Computed values

RPBE//rev-vdW-DF2 gives surface decomposition of HCHO* to CH$_{2}$* + O* on the Si termination of NbSi$_{2}$(10$\bar{1}$2) (remark: not checked against measurements; the surface itself rearranges) a reaction energy (each species adsorbed separately) of -1.35 eV.
ωB97X-D3(BJ) gives gaseous AsOBr2⁻ (singlet, anion of: dibromooxoarsenic) a harmonic wavenumber (mode 1 of 6 in ascending order) of 78 cm-1, a harmonic wavenumber (mode 2 of 6 in ascending order) of 162 cm-1, a harmonic wavenumber (mode 3 of 6 in ascending order) of 191 cm-1, a harmonic wavenumber (mode 4 of 6 in ascending order) of 247 cm-1, a harmonic wavenumber (mode 5 of 6 in ascending order) of 267 cm-1 and a harmonic wavenumber (mode 6 of 6 in ascending order) of 998 cm-1.
B2GP-PLYP-D3(BJ)//ωB97X-D3(BJ) gives the gas-phase dissociative ionization e⁻ + Zn(CH2tBu)Cl → ZnCl⁺ + CH2tBu + 2 e⁻ (remark: not checked against measurements) a thermochemical threshold energy at 0 K of 11.99 eV.
r2SCAN+rVV10 predicts that the etch step (*Ge)2(*SiH)GeF + HF(g) → (*Ge)(*SiH)GeF2 + *GeH (HF breaking the Ge-Ge back bond) on Si0.5Ge0.5(100)-(2×1), with one H on each dimer atom (1.22 nm² cell) (remark: one random arrangement of the alloy) has a zero-point correction to the activation barrier (from the adsorbed state) of -0.14 eV, a zero-point correction to the transition-state energy (relative to the separated reactants) of -0.06 eV, a zero-point correction to the adsorption energy before reaction of 0.08 eV and a zero-point correction to the reaction energy (from the separated reactants to the product) of 0.00 eV.
PBE0-D3(BJ)//ωB97X-D3(BJ) gives the reactant complex of the gas-phase abstraction Ir(MeCp)(chd) + Cl → Ir(cyclo[C(CH2)CHCHCHCH])(chd) + HCl (doublet; chd: 1,3-cyclohexadiene) (remark: not checked against measurements) an enthalpy at 298 K relative to the separated reactants of -128.1 kJ/mol.
harmonic transition-state theory on r2SCAN+rVV10//rev-vdW-DF2 gives TiBr$_{3}$(ads) → TiBr$_{2}$(ads) + Br(ads) on Al-terminated γ-TiAl(110) (remark: the same calculation in rev-vdW-DF2 missed its lab check on barriers; the energy of spin polarization is rev-vdW-DF2's; the slab's lower magnetic state isn't used) a log10 of the forward rate constant in s⁻¹ (200 °C) of 8.2, a log10 of the forward rate constant in s⁻¹ (300 °C) of 9.0, a log10 of the forward rate constant in s⁻¹ (400 °C) of 9.5 and a log10 of the backward rate constant in s⁻¹ (300 °C, per site at unit coverages) of 11.3.
LAK on r2SCAN geometries predicts that an In atom (neighbours O at 2.06, 2.07, 2.11 and 2.64 Å; nearest metal Ga at 3.28 Å; 1.91 Å from the defect) with the most spin in its sphere at an O vacancy (charge +1; the missing O was bonded to 2 In and 1 Ga; nearest metals In at 1.9 Å, In at 2.0 Å, Ga at 2.6 Å, Ga at 2.7 Å and In at 3.5 Å) in amorphous InGaZnO4 (remark: a learned potential made the glass) has a net s spin on the atom (in its PAW sphere) of 0.097 electrons, a net p spin on the atom (in its PAW sphere) of 0.077 electrons and a net d spin on the atom (in its PAW sphere) of 0.000 electrons.
r2SCAN+rVV10 gives RP-phase Ca$_{2}$SnO$_{4}$ (stress-free, space group Pbca, the ideal Ruddlesden-Popper cell's axes a ≤ b) a lattice constant a of 4.004 Å, a lattice constant b of 4.004 Å, a lattice constant c of 11.719 Å and a volume per formula unit of 93.89 Å³.
ωB97M-V//PBE0-D3(BJ) in PySCF gives the gas-phase reaction Ti(OMe)4(NH3) → Ti(OMe)4 + NH3 (remark: not checked against measurements) a bond dissociation enthalpy at 298 K of 44.0 kJ/mol.
r2SCAN+rVV10 gives the polar Pca2₁ phase of ZrO$_{2}$ with 12.5 cat.% Sb and compensating vacancies on 3.12% of O sites (stress-free, one quasi-random Zr28Sb4O62 cell, uniform polarization reversal with the polar and spacer layers swapping roles) a volume per cation site (at the transition state) of 34.74 Å³ and a calculated band gap (at the transition state) of 2.5 eV.
GGA-PBEsol gives silver cluster containing 3 atoms, supported on aluminum(111) (unreacted with the surface) (remark: the same calculation in r2SCAN+rVV10 missed its lab check) an energy of the heaped or upright form less the flat-lying form of 0.95 eV.
HISS gives a Si dangling bond (backed by three C) with Sb in place of the Si near the interface of SiO2 on the polar faces of 4H-SiC (0.8 Å into the 4H-SiC from interface 1, the Si face, (0001), of 4H-SiC against SiO2) (remark: one site in one model; shallow levels aren't counted) a stable charge with the Fermi level at the VBM of 4H-SiC of 1 e and a stable charge with the Fermi level at the CBM of 4H-SiC of 0.00 e.
LDA gives a 6-layer stack of BN in Ab Bc Ab Bc Ab Bc stacking (sites lettered from the bottom, anions in capitals) (remark: not checked against measurements; the LDA lacks long-range dispersion) an interlayer binding energy (per interface) of 10.30 meV/Å².
r²SCAN predicts that an In atom (bonded to 6 O; 3.88 Å from the defect) at an O vacancy holding one H (charge +1; as H on metal; the missing O was bonded to 1 In, 1 Ga and 1 Zn; nearest metals Zn at 1.8 Å, Ga at 2.0 Å, In at 2.7 Å, Zn at 3.3 Å and Zn at 3.4 Å) in amorphous In-Ga-Zn-O (In:Ga:Zn = 5:1:6) (remark: not checked against measurements; a learned potential made the glass; without the cell's charged background, about 0.2 eV higher per unit of positive charge; with the core hole its sign may differ) has an initial-state In 1s binding-energy shift (relative to its element's mean in the defect-free film) of 0.27 eV and an initial-state In 1s binding-energy shift (relative to the same atom without the defect) of -0.06 eV.
HSE06+rVV10 on r2SCAN+rVV10 geometries predicts that individual Sc atom on a free-standing 1H-MoSe$_{2}$ membrane with a hole of one Mo atom and the six Se atoms bonded to it (remark: not checked against measurements; may not be converged; the empty opening is metastable; assumes that the spin changes freely; leaving the opening costs more) has a barrier to pass through the sheet from where it lands of 0.32 eV.
transition-state theory on r2SCAN+rVV10 (no better than guessing on published processes) predicts that the initial uptake of bis(ethylcyclopentadienyl)ruthenium after the inhibitor aniline (100 Pa; a full layer wherever it stays) on Cu2O(100) with 5.6 bridging OH per nm² (a model of copper's native oxide) versus methylated amorphous SiO2 (a model of SiOCH), with 2.8 Si-CH3 and 1.4 OH per nm² (precursor at 10 Pa) (remark: this method missed its lab check on sticking probabilities; first steps on ideal surfaces, not a film's selectivity; one patch of a glass that a learned potential made; the slab may have a lower form; this approach missed its lab check on selectivity; uptake on SiOCH is rough; uptake on oxidised Cu is rough) has a log10 of the uptake rate on oxidised Cu over that on SiOCH (250 °C) of -13.7 and a log10 of the uptake rate on oxidised Cu over that on SiOCH (350 °C) of -12.1.
CCSD(T)//PBE0-D3(BJ) gives the gas-phase reaction Ru(C2H4)(CO)4 → Ru(CO)4 + C2H4 a bond dissociation enthalpy at 298 K of 126.0 kJ/mol.
r2SCAN ΔSCF predicts that an aluminum-vacancy complex (VSi–AlSi) in diamond cubic Si (Fd$\bar{3}$m) (charge +1, atom: Al with 6 Si at 2.77 to 2.83 Å, part of the defect) (remark: such values missed their lab check, which had only other elements; HSE06 may give another structure; one k-point can split like atoms by about 0.3 eV) has an initial-state part of the Al 2p shift (relative to Al on Si's site at charge -1) of 2.32 eV.
rev-vdW-DF2//r2SCAN+rVV10 predicts that the reaction O-H* + SiMe3(NMe2) → O-SiMe3* + HNMe2 (SiMe3(NMe2) = (dimethylamino)trimethylsilane) on wurtzite-phase ZnO(0001) hydroxylated to a coverage of 5.6 bridge-bonded OH per nm² (1.08 nm² cell) (remark: r2SCAN+rVV10 missed its lab check on barriers; a lower path may exist; the polar slab has an unscreened field) has a transition-state energy (relative to the separated reactants) of 0.18 eV.
ωB97M-V//ωB97X-D3(BJ) gives gaseous Cu(NMe2)2⁻ (anion of: bis(dimethylamido)copper) a ground-state spin multiplicity of 1.
harmonic transition-state theory on RPBE//rev-vdW-DF2 predicts that SiH$_{2}$OCH(CH$_{3}$)$_{2}$(ads) → SiHOCH(CH$_{3}$)$_{2}$(ads) + H(ads) on Si-terminated C54-phase TiSi$_{2}$(111) has a log10 of the forward rate constant in s⁻¹ (200 °C) of 8.9, a log10 of the forward rate constant in s⁻¹ (300 °C) of 9.7, a log10 of the forward rate constant in s⁻¹ (400 °C) of 10.2 and a log10 of the backward rate constant in s⁻¹ (300 °C, per site at unit coverages) of 8.0.
rev-vdW-DF2 predicts that Mo_Al in CuAl$_{2}$(001) (θ phase, Al termination, depth 4.7 Å) has a height of Mo above the clean surface's top atoms of -4.73 Å, a displacement of Mo from the lattice site of 0.33 Å, a distance from Mo to the nearest Al of 2.55 Å, a distance from Mo to the nearest Cu of 2.71 Å, a Bader charge of Mo of -0.63 e and a largest displacement of a host atom of 0.22 Å.
HSE predicts that Pt on Pd's site in free-standing monolayer PdSe2 (pentagonal) (remark: a hybrid suits the metal reservoir poorly; a lower bound, as the guest's own compounds aren't counted; not checked against measurements) has a formation energy when neutral (Se-rich, with Pt from fcc Pt) of -1.36 eV and a formation energy when neutral (Pd-rich, with Pt from fcc Pt) of -0.05 eV.
B3LYP-D4/C-PCM gives the aqueous cleavage of the Si-O bond of Si(OH)2-O in the ring Si(OH)2O(Si(OH)2O)2 (a cluster model of strained SiO2) by H3PO4 (3 further explicit waters, etchant at 1 mol/L, associative path) (remark: this method missed its lab check) a Gibbs energy rise at 25 °C (between the two points that set ωB97M-V's barrier) of 55.3 kJ/mol.